First-principles data

Calculations on substitutional Nb in Ge (neutral, 1 unpaired electron, Nb relaxed off the site, like an interstitial beside a vacancy) with HSE06 hybrid DFT (remark: rough, as its electronic state depends on the k-points) yield a distance from Nb to Ge (the 9th nearest Ge among the neighbors of Nb and of its starting site) of 3.02 Å, a stretching force constant between Nb and Ge (the 9th nearest Ge among the neighbors of Nb and of its starting site) of 1.7 eV/Å², a distance from Nb to Ge (the 10th nearest Ge among the neighbors of Nb and of its starting site) of 4.42 Å and a stretching force constant between Nb and Ge (the 10th nearest Ge among the neighbors of Nb and of its starting site) of 0.4 eV/Å².